- Ba3Rh2O7 in I4/mmm, neutral Ba vacancy (12-fold site), supercell of 24 atoms: GGA-PBEsol density of states within about 0.4 eV of the Fermi level 0.644 states/eV per atom, spin polarisation near the Fermi level -19.42 %, net spin moment of the cell 5.431 μB, largest spin moment on one atom 0.655 μB